DFT results

At the evGW@r²SCAN level, CuAgSbO3 [Pc] shows a theoretical lowest direct bandgap of 2.444 eV.

At the OFR2 level, Hf₅Zn₃ [P4/mmm] (-1% (001) biaxial strain) shows a density of states N(E) averaged over approximately E_F ± 0.2 eV of 0.613 states/eV per atom.

According to DFT-LDA, Rb₂SnCl₄I₂ [I4/mmm] has a median optical transition energy E_med of 7.038 eV.

At the LAK level, Ge₂S₂SeTe [Pm] (+1.5% (100) biaxial strain) shows a density of states N(E) averaged over approximately E_F ± 0.2 eV of 0.236 states/eV per atom.

According to HSE06 hybrid DFT, InGa4PAs4 [R3m] has a theoretical lowest direct bandgap of 0.930 eV.

At the DFT (PBEsol) level, Ag₂CuIn [P3m1] (P = 16 GPa) (remark: doubtful) shows a density of states N(E) averaged over approximately E_F ± 0.2 eV of 0.244 states/eV per atom and an average electron speed at the Fermi level of 10.82 10⁵ m/s.

At the HSE06 hybrid DFT level, Ba₃As₂S₈ [P3̄m1] (+0.75% (0001) biaxial strain) shows a conduction-band effective mass of 0.42 m₀.

According to DFT (PBEsol), KLaO₂ [P6₃/mmc] has a conduction-band effective mass of 0.96 m₀.